{"formula": "CuAu-ordered GaAlAs2", "sg": "P-4m2", "case": "Br on As's site, an ordered alloy, in the growth that favours it most, with chemical potentials relative to the elements of -1.56 eV for Br and -0.9 eV for As", "xc": "r²SCAN with HSE06 band edges", "remark": "not checked against measurements", "formation energy with Fermi level at valence band top (charge +2) [eV]": 0.14, "formation energy with Fermi level at valence band top (charge +1) [eV]": 1.54, "formation energy with Fermi level at valence band top (charge 0) [eV]": 2.94, "formation energy with Fermi level at valence band top (charge -1) [eV]": 4.90, "formation energy with Fermi level at valence band top (charge -2) [eV]": 6.82, "formation energy with Fermi level in mid gap [eV]": 1.98}
{"formula": "ordered Ga0.25Al0.75P", "sg": "P-43m", "case": "interstitial silver (Ag_i), ordered alloy, at the chemical-potential limit that minimizes the defect formation energy, μ_Ag = 0 eV referenced to the element", "xc": "r²SCAN with HSE06 band edges", "remark": "a lower state may be missing; the defect may not keep this charge in a larger cell; not checked against measurements", "formation energy with Fermi level at valence band top (charge +2) [eV]": 1.88}
{"formula": "MgZnO2", "sg": "Pmc21", "case": "Li on Zn's site, an ordered alloy, in the growth that favours it most, with chemical potentials relative to the elements of -2.48 eV for Li and -2.18 eV for Zn", "xc": "r²SCAN with HSE06 band edges", "remark": "the host itself is unstable; the chemical potentials are unsure; not checked against measurements", "formation energy with Fermi level at valence band top (charge +1) [eV]": 2.01, "formation energy with Fermi level at valence band top (charge -1) [eV]": 2.88, "formation energy with Fermi level in mid gap [eV]": 0.94}
{"formula": "alpha-Ga2O3", "case": "cobalt incorporated on the gallium sublattice (Co_Ga), best-case growth conditions for incorporation, μ_Co = -1.77 eV and μ_Ga = -3.53 eV with the elemental standard states as zero", "xc": "r²SCAN with HSE06 band edges", "remark": "not checked against measurements", "formation energy with Fermi level at valence band top (charge +2) [eV]": -1.94, "formation energy with Fermi level at valence band top (charge +1) [eV]": -1.11, "formation energy with Fermi level at valence band top (charge 0) [eV]": 0.42, "formation energy with Fermi level at valence band top (charge -1) [eV]": 3.73, "formation energy with Fermi level in mid gap [eV]": 0.42}
{"formula": "cristobalite-like GeSe2", "sg": "I-42d", "case": "Ru on Ge's site, with the pure elements as reservoirs", "xc": "HSE06", "remark": "a lower state may be missing; a hybrid suits this metal reservoir poorly; not checked against measurements", "formation energy with Fermi level at valence band top (charge -1) [eV]": 2.73}
{"formula": "ordered Mg0.5Zn0.5Se", "sg": "P-4m2", "case": "interstitial cobalt (Co_i), ordered alloy, at the chemical-potential limit that minimizes the defect formation energy, μ_Co = 0 eV referenced to the element", "xc": "r²SCAN+rVV10 with HSE06 band edges", "remark": "a lower state may be missing; not checked against measurements", "formation energy with Fermi level at valence band top (charge +2) [eV]": -0.67, "formation energy with Fermi level at valence band top (charge +1) [eV]": 0.23, "formation energy with Fermi level at valence band top (charge 0) [eV]": 2.92, "formation energy with Fermi level at valence band top (charge -1) [eV]": 6.17, "formation energy with Fermi level at valence band top (charge -2) [eV]": 9.71, "formation energy with Fermi level in mid gap [eV]": 1.70}
{"formula": "ZrSiO4", "sg": "I41/amd", "case": "interstitial C, in the growth that favours it most, with chemical potentials relative to the elements of 0 eV for C", "xc": "r²SCAN with HSE06 band edges", "remark": "a lower state may be missing; not checked against measurements", "formation energy with Fermi level at valence band top (charge +2) [eV]": 0.61, "formation energy with Fermi level at valence band top (charge +1) [eV]": 3.78, "formation energy with Fermi level at valence band top (charge 0) [eV]": 6.75, "formation energy with Fermi level at valence band top (charge -1) [eV]": 10.69, "formation energy with Fermi level at valence band top (charge -2) [eV]": 15.16, "formation energy with Fermi level in mid gap [eV]": 6.75}
{"formula": "ordered Mg0.75Cd0.25Te", "sg": "P-43m", "case": "boron incorporated on the tellurium sublattice (B_Te), atomically ordered alloy, growth limit most favourable to defect formation, boron and tellurium chemical potentials of -0.04 and -1.03 eV, respectively, measured from the elements", "xc": "r²SCAN+rVV10 with HSE06 band edges", "remark": "a lower state may be missing; an unsure finite-size correction; not checked against measurements", "formation energy with Fermi level at valence band top (charge +5) [eV]": 3.21}